Calculated properties

| Compound | Space group | Case | Theory | Remark | Result |
|---|---|---|---|---|---|
| Mo | Im-3m | randomly placed Cu atoms on Mo sites, 3.0 per 100 lattice sites | r2SCAN on PBEsol geometries | - | electronic density of states at the Fermi energy, N(EF) 0.54 states/(eV atom) |
| the reaction Co(Me-amd)2(g) + 7/4 BH3(g) → Co(s) + 7/4 BH2N(C(CH3)(NCH3))(CH3)(g) + 1/4 N2(g) + CH4(g) | - | Me-amd: N,N'-dimethylacetamidinate | ωB97M(2) with measured sublimation enthalpies | the same calculation in ωB97M-V missed its lab check | enthalpy change of the reaction at 298 K -4.29 eV |
| a-InZnO (In:Zn = 5:1) | - | In atom (bonded to 6 O; 2.63 Å from the defect) at interstitial H (charge -1; as a hydroxyl; nearest metals In at 2.6 Å, In at 2.6 Å, In at 2.7 Å, Zn at 2.9 Å and In at 2.9 Å) | DFT (r2SCAN) | not checked against measurements; a learned potential made the glass; it may ionize in a larger cell; metals trap two of the electrons, and in HSE06 such forms are almost never as stable as charge +1; includes a lasting rearrangement of the glass; without the cell's charged background, about 0.2 eV higher per unit of positive charge; with the core hole its sign may differ | ΔEB(In 1s, initial state) with respect to the pristine-film In average -0.51 eV; initial-state indium 1s core-electron binding energy minus that of the same atom without the defect 0.01 eV |
| (η⁵-C₅H₅)Ni(NO) → Si3H8 thermal ALD cycle for Ni2Si on Ni-terminated δ-Ni2Si(100) (axes b < a < c) | - | doses: 10 Pa for 2 s then 100 Pa for 10 s, with 5 s purges | a mean-field microkinetic model on r2SCAN+rVV10//rev-vdW-DF2 (worse than guessing on published processes) | this model missed its lab check; the precursor already loosens a ligand as it lands; the model has no sink for the precursor's carbon, so any that stays limits growth; saturation is unsure, as dense layers rebuild the surface; no growth of Ni2Si, with solid SiC favoured; that may be false, as this functional puts deposition too far uphill; not yet steady; a gap in growth may be false, as a full layer can jam in the model | net Si GPC at 400 °C 0.0053 atoms/nm² |
| the gas-phase oxidative addition Rh(MeCp) + CH4 → RhH(MeCp)(CH3) | - | - | r2SCAN-D4//ωB97X-D3(BJ) | the same calculation in ωB97M-V missed its lab check on activation energies | relative enthalpy ΔH of the singlet TS in step 2 of 2 at 298 K (separated reactants as zero) -24.4 kJ mol⁻¹ |
| CuCl (110) surface | - | reaction Cu* + Cl* + NMe3(g) → Cu vacancy + CuCl(NMe3)(g) at a top Cu atom (originally bonded to 3 Cl), periodic surface cell, 1.60 nm² in area | RPBE//r2SCAN+rVV10 | not checked against measurements; the whole slab distorted, so it may not be the real surface | overall reaction energy per atom removed 0.03 eV |
| Si(110) with a monolayer of H (one on each outermost Si atom) | - | etch step I2(g) → I (on a further Si) + I (on a further Si), with the surface's Si-Si parted, and Si-H formed (the first reaction of I2 near the Si-Si back bond of (*Si)(*SiH)2SiI), simulation box with 1.25 nm² in-plane area | HSE06-D3(BJ)//r2SCAN+rVV10 | not checked against measurements | ΔE_ads prior to reaction (< 0 when bound) -0.55 eV; reaction energy from separated reactants to product 0.63 eV |
| HfO2 | Pca21 | N on O's site next to Zr on Hf's site, charge +1, at a 3-fold site of O, C1 symmetry | RPBE at r2SCAN's lattice | the structure may be metastable in r2SCAN | d(N–O) at the defect 1.551 angstrom |
| amorphous Al2O3 on amorphous SiO2 | - | O atom (bonded to 3 Si at 1.70 to 1.83 Å; 4.1 Å from the defect's centre; 2.0 Å into the amorphous SiO2 from the interface) at an O vacancy (charge +2; 3.1 Å into the amorphous SiO2 from the interface) in a stack | r2SCAN ΔSCF on HSE06 geometries | atoms' shifts narrowly missed their lab check; one small model of the interface; atoms move off their sites | EB(O 1s, with defect) − EB(O 1s, same atom without defect) 2.51 eV |
| bare (111)-oriented Ir | - | band of the skeletal bend at C bonded to three C and Pt (mixed with the skeletal bend at Ir bonded to C and 9 Ir; skeletal bend at CH bonded to two C, Ir and Pt; the highest in wavenumber of 3 such; one mode per cell) at the reacting site after the step Pt(MeCp)Me3 → C9H15Pt* + H* (Pt(MeCp)Me3 dissociates at a C-H bond of the ring's methyl), computational cell 1.0 nm² in area | DFT (PBEsol) | not checked against measurements; the product may have lower forms | per-cell infrared absorption intensity for light polarized normal to the surface 0.1 km/mol |
| a single Mn adatom on monolayer h-BN | - | - | rev-vdW-DF2 | the same calculation in r2SCAN+rVV10 missed its lab check on metal adatoms; a closer site of lower spin may have been missed | ΔE_ads from the free atom (negative = exothermic) -0.160 eV |
| amorphous In-Zn oxide (In:Zn = 1:1) | - | Zn atom (bonded to 4 O; 3.29 Å from the defect) (the higher in coupling of 2 such) at an O vacancy with one H 2.0 Å away (charge -1; as H on metal; the missing O was bonded to 1 In and 3 Zn; the metals nearest to the vacant site are In at 1.6 Å, Zn at 1.9 Å, Zn at 2.1 Å, Zn at 2.6 Å and Zn at 3.3 Å) | HSE06 on r2SCAN geometries | such values missed their lab check; a learned potential made the glass; it may ionize in a larger cell; metals trap two of the electrons, and in HSE06 such forms are almost never as stable as charge +1 | ⁶⁷Zn C_Q 34.5 MHz |